Calculated properties

## a single Ni adatom on monolayer MoS2
HSE06//r2SCAN+rVV10 results
remark: the same calculation in r2SCAN+rVV10 missed its lab check on barriers
activation energy for adatom hopping along the easiest direction: 0.783 eV

## a-SiO2 with a surface OH coverage of 4.1 per nm², reaction OH* + ethanedithiol → C2H5S2* + H2O (ethanedithiol = 1,2-ethanedithiol), 1.45 nm² of surface per supercell
optB88-vdW//r2SCAN+rVV10 results
remark: not checked against measurements; one patch of a glass that a learned potential made; the slab has a lower form
E(adsorbed products) − E(separated reactants): -0.34 eV
E(separated products) − E(separated reactants): 0.34 eV
net reaction energy with reactants and products at infinite separation and the surface annealed: 0.15 eV
energy of desorption of the volatile product: 0.68 eV

## cubic InSb (space group #216), (110) antiphase boundary, offset in-plane from the ideal structure, fixed normal stress giving 3% elongation along the normal, incl. work against it
r2SCAN results
remark: not checked against measurements
fault energy per unit area: 215 mJ/m²

## a free-standing (010) film of 6 cation layers cut from polar orthorhombic (Pca21) Hf0.5Zr0.5O2, polar axis c, Hf and Zr in alternate planes, with 1 H2O taken up on each face per 27 Å² cell
PBEsol on r2SCAN+rVV10 geometries results
remark: not checked against measurements
energy with respect to the bulk monoclinic (P21/c) phase and isolated H2O at 0 K: 249.3 meV per cation
ΔE_bulk of the parent phase relative to the m-phase (P21/c): 55.2 meV per cation

## isolated neutral Mg–Mo atom pair, lowest-energy spin-unrestricted solution found
scalar-relativistic r2SCAN results
number of excess majority-spin electrons at a distance of 0.9 Å: 2
number of excess majority-spin electrons at a distance of 1 Å: 2
number of excess majority-spin electrons at a distance of 1.1 Å: 2
number of excess majority-spin electrons at a distance of 1.2 Å: 2
number of excess majority-spin electrons at a distance of 1.3 Å: 2
number of excess majority-spin electrons at a distance of 1.6 Å: 4

## cubic diamond (C), substitutional O (O_{C}), charge +1, spin 1/2, about C3v symmetry, nucleus: C with 4 C at 1.53 to 1.55 Å, 2.32 Å from the atom with the most spin, mean of 3 alike
PBEsol on HSE06 geometries results
carbon-13 contact hyperfine coupling: 35.0 MHz
dipolar ¹³C hyperfine coupling constant T (A∥ = a_iso + 2T): 4.42 MHz
Voronoi spin population of the atom: 0.038 electrons

## L12 Al3Lu(111) roughened by a half-monolayer strip of its own atoms between two straight steps, steps about 15.3 Å apart, 180 Å² surface cell
LAK + Boltzmann transport results
remark: the same calculation in r2SCAN missed its lab check on pure metals
diffuse scattering fraction 1 - p (0 for specular scattering): 0.680
⟨Δρ·d⟩ per surface, average over current directions, thick film: 15.04 μΩ cm nm
surface-induced resistivity increment times thickness, Δρ_s·d, per surface (thick film, step-parallel transport along [10-1]): 12.40 μΩ cm nm
Δρ·d per surface (thick-film limit, current along [1-21], across the steps): 17.68 μΩ cm nm

## NiSi (space group Pnma), MnP-type structure, axes b < a < c, in tension along [100], other stresses relaxed
r2SCAN results
interatomic distance for the most elongated Ni–Ni neighbor pair under 0% tensile strain: 2.644 Å
interatomic distance for the most elongated Ni–Ni neighbor pair under 1% tensile strain: 2.669 Å
interatomic distance for the most elongated Ni–Ni neighbor pair under 2.5% tensile strain: 2.708 Å
interatomic distance for the most elongated Ni–Ni neighbor pair under 3.1% tensile strain: 2.724 Å
interatomic distance for the most elongated Ni–Ni neighbor pair under 3.8% tensile strain: 2.740 Å
interatomic distance for the most elongated Ni–Ni neighbor pair under 4.1% tensile strain: 2.748 Å

## gaseous SnCl2(NMe2), name: dichloro(dimethylamido)tin
binary-encounter-Bethe (BEB) theory on Hartree-Fock orbitals with an ωB97M-V threshold results
remark: not checked against measurements; its ionization threshold is unsure
total cross section for ionization by electron impact at 70 eV: 17.6 Å²
total cross section for ionization by electron impact at 100 eV: 16.8 Å²
total cross section for ionization by electron impact at 200 eV: 12.9 Å²
total cross section for ionization by electron impact at 500 eV: 7.42 Å²
total cross section for ionization by electron impact at 1000 eV: 4.45 Å²

## orthorhombic LaSn (space group #63), at the r2SCAN equilibrium geometry, lattice constants ordered c < a < b
r2SCAN results
resistivity–mean free path product for transport along a, constant-λ approximation: 83.5 ×10⁻¹⁶ Ω m²
ρ₀λ product along b (constant mean free path approximation): 37.9 ×10⁻¹⁶ Ω m²
ρ₀λ product along c (constant mean free path approximation): 11.1 ×10⁻¹⁶ Ω m²
constant-mean-free-path ρλ (harmonic mean over the three principal axes): 23.4 ×10⁻¹⁶ Ω m²

## reaction Ir(Me-amd)(CO)2* + O* → Ir(CO)2* + CH3NC(CH3)(O)NCH3* on Ir(111), Me-amd: N,N'-dimethylacetamidinate
rev-vdW-DF2 results
remark: this method puts whole depositions too far uphill
reaction energy relative to isolated adsorbed species, without coadsorbate interactions: 0.79 eV

## N dopant at the O site of amorphous In-Zn-O with cation ratio In:Zn = 2:1, O site originally coordinated by Zn (1.98 Å) and three In (2.12, 2.12 and 2.59 Å)
HSE06 results
remark: a learned potential made the glass; not checked against measurements, and a related check on crystals missed; one site in one model
(+/-) CTL above the VBM: 1.39 eV

## appearance of F⁺ from gaseous SiHF3 under electron impact (co-products: SiHF2 + 2 e⁻)
CCSD(T)//ωB97X-D3(BJ) results
remark: not checked against measurements
thermochemical threshold E_th(0 K): 24.39 eV

## H3PO4-assisted hydrolysis of the Si–N bond in the silicon oxynitride cluster model Si(OSiH3)(NH2)2-NHSiH3 in aqueous solution, associative pathway, 3 additional explicit waters, etchant concentration 1 mol/L
ωB97M-V/C-PCM//B3LYP-D4 results
remark: this method missed its lab check
Gibbs free energy of the fourth intermediate (adduct) relative to the separated reactants at 25 °C: -38.7 kJ mol⁻¹
relative free energy ΔG of the Si–O bond-breaking transition state TS5 at 25 °C (separated reactants taken as zero): -14.6 kJ mol⁻¹
Gibbs free energy of the fifth intermediate (adduct) relative to the separated reactants at 25 °C: -32.5 kJ mol⁻¹
Gibbs energy of the sixth transition state relative to the separated reactants (2 H transfers, 25 °C): 18.0 kJ/mol
Gibbs free energy of intermediate 6 (adduct) relative to the separated reactants at 25 °C: 11.5 kJ mol⁻¹
Gibbs energy of the seventh transition state relative to the separated reactants (H transfer, 25 °C): 14.7 kJ/mol

## rock salt Ga0.75Sc0.25N with Lu on 4.17% of the cation sites, stress-free, one quasi-random Ga34Sc12Lu2N48 cell
r2SCAN+rVV10 results
volume per cation: 20.10 Å³

## the reaction Al(CH3)3* → Al(CH3)2* + CH3* on Al/Ni-terminated NiAl(110) precovered with 3.7 (Cp) per nm², 1.64 nm² cell
RPBE//rev-vdW-DF2 results
remark: it may split as it lands; the barrier may be too high, as the path starts above the reactants' lowest state; the saddle has no imaginary mode on a rigid slab; the saddle is mainly another motion than the bond's breaking; the reactant is unbound in this method, so this means little
activation barrier relative to the adsorbed reactant: 1.83 eV

## Au (space group Fm-3m), free-standing 3.1 nm thick (111) film, 13 atomic layers, 300 K, current along [10-1], by projection on atomic spheres
r2SCAN results
ballistic conductance projected onto layer 1 from the top, normalized to the total: 8.2 %
ballistic conductance projected onto layer 2 from the top, normalized to the total: 7.5 %
ballistic conductance projected onto layer 3 from the top, normalized to the total: 7.6 %
ballistic conductance projected onto layer 4 from the top, normalized to the total: 7.6 %
ballistic conductance projected onto layer 5 from the top, normalized to the total: 7.6 %
ballistic conductance projected onto layer 6 from the top, normalized to the total: 7.6 %

## reaction of Ti(N(CH3)2)2Cl2* with AlH3* to form Ti(N(CH3)2)2Cl* and AlH3Cl* on Al-terminated Al3Ti(110)
optB88-vdW//rev-vdW-DF2 results
remark: the same calculation in rev-vdW-DF2 missed its lab check
reaction barrier referenced to the separately adsorbed reactants: 0.76 eV

## amorphous 1:2:1 indium-gallium-zinc oxide, O atom (bonded to 1 In, 1 Ga and 1 Zn at 1.81 to 2.15 Å), undefected host, quenched structure no. 4
r2SCAN with semicore states results
remark: such values missed their lab check; a learned potential made the glass; the sign means little, as η is near 1
¹⁷O QCC (C_Q): 4.43 MHz

## an isolated pair of neutral V and Sr atoms, lowest electronic state found, relative to the separate atoms
scalar-relativistic MP2 results
remark: not checked against measurements; far from CCSD(T), as second order isn't enough
interaction energy ΔE_int at 1.5 Å: 14.25 eV

## acetylacetone (enol) adsorbed on W(110), with half a layer of O in threefold hollows (2×1), molecular adsorbate, areal density 0.88 nm⁻²
vdW-DF2 results
min. d(O–W), adsorbate O to surface W: 2.15 Å

## non-crystalline HfSiO4, one H2 molecule, min.-energy site, 1 cell, d(center–nearest atom) = 3.12 Å in pristine glass, min. contact d(H···O) = 2.76 Å
r2SCAN+rVV10 results
remark: not checked against measurements; a learned potential made the glass
solution energy E_sol (gas-phase reference, negative = bound): -0.16 eV
solution-energy zero-point correction ΔE_ZPE: 0.05 eV

## rutile TiO2 with 1 Zr for Ti in 8 formula units, (110) film clamped to the lattice of IrO2, space group P1
r2SCAN+rVV10 results
remark: not checked against measurements; for one orientation of the dopants
fraction of O character at the top of the valence band: 1
titanium character of the conduction-band-edge states: 0.94
oxygen character of the conduction-band-edge states: 0.06

## neutral loss of NH2 on electron ionization of gaseous Zr(NH2)4 (products: Zr(NH2)3⁺ + NH2 + 2 e⁻)
ωB97M-V//ωB97X-D3(BJ) results
remark: not checked against measurements
thermochemical threshold E_th(0 K): 9.99 eV

## oxygen interstitial in a-InGaZnO4, at a site where it rests at charge 0 as a peroxide ion, with O bonded to In at 2.15 Å, Ga at 2.20 Å, In at 2.30 Å, and O bonded to Ga at 1.95 Å, Zn at 2.13 Å
r2SCAN results
remark: a learned potential made the glass; not checked against measurements, and a related check on crystals missed; one site in one model; includes a lasting rearrangement of the glass
(0/2-) CTL above the VBM: 0.68 eV

## ZrO2 in the tetragonal P42/nmc phase with 12.5% titanium substitution on the cation sublattice, coherent with the (001) plane of the polar phase at -2% biaxial strain, in its own most stable orientation, one SQS supercell (Zr28Ti4O64)
r2SCAN+rVV10 results
volume per cation: 32.48 Å³
(σ_xx + σ_yy)/2 with z along the plane normal, tensile positive: -9.3 GPa

## bare Ru(0001), reaction Ru(chd)(CO)3 → C9H7O3Ru* + H* (by C-H scission; Ru(chd)(CO)3 = tricarbonyl(1,3-cyclohexadiene)ruthenium) at a full inhibitor layer of acetic acid (bound by AcOH → C2H3O2* + ½ H2; 7.6 per nm²), 1.57 nm² cell
r2SCAN+rVV10 results
remark: not checked against measurements; a surface atom is drawn up, over an unknown barrier; from a constrained structure, not a true saddle; the inhibitors move aside, over an unknown barrier
apparent barrier (transition state vs. separated reactants): 5.43 eV
activation barrier relative to the adsorbed state: 5.89 eV
TS energy on the inhibited surface relative to that on the uninhibited surface, each at its best site: 8.41 eV

## gas-phase dissociative ionization e⁻ + Ta(NtBu)(OH)2 → Ta(OH)2⁺ + NtBu + 2 e⁻
B2GP-PLYP-D3(BJ)//ωB97X-D3(BJ) results
remark: not checked against measurements; a ground state's spin is unsure
thermochemical threshold E_th(0 K): 12.94 eV

## extra O atom at an interstitial site in a stack of monoclinic ZrO2(010) between TiN(001) electrodes, within the electrode, d = 4.1 Å from interface 1, 9.2×10¹³ cm^-2
PBEsol results
remark: one site in one model; the defect moves or rebonds away from this site; only metastable here; the oxide holds a little charge at the Fermi level; only its sign was checked against measurements
change in n-type Schottky barrier height, ΔSBH_n (positive with rising EWF): 0.02 eV

## polar orthorhombic (Pca2_1) Hf0.5Zr0.5O2, La on 6.25% of cation sites, Ti on 3.12% of cation sites, compensating O vacancies on 1.56% of O sites, zero pressure, one Zr15Hf14La2TiO63 SQS
r2SCAN+rVV10 results
effective coordination number of La: 6.6
mean bond length at La sites: 2.388 Å
effective coordination number of Hf: 6.6
mean bond length at Hf sites: 2.126 Å
effective coordination number of Zr: 6.6
mean bond length at Zr sites: 2.146 Å

## cubic InP (space group #216), under [110] uniaxial tensile stress
r2SCAN results
true tensile stress σ at ε = 1%: 0.92 GPa
true tensile stress σ at ε = 2.5%: 2.20 GPa
true tensile stress σ at ε = 5%: 4.17 GPa
true tensile stress σ at ε = 7.5%: 5.91 GPa
true tensile stress σ at ε = 10%: 7.40 GPa
true tensile stress σ at ε = 12.5%: 8.64 GPa

## amorphous gallium-zinc oxide (2:1 Ga:Zn), O atom (bonded to 1 Ga and 3 Zn at 1.80 to 2.14 Å), undefected host, quenched structure no. 2
HSE06 on r2SCAN geometries results
remark: such values missed their lab check; a learned potential made the glass
¹⁷O QCC (C_Q): -4.50 MHz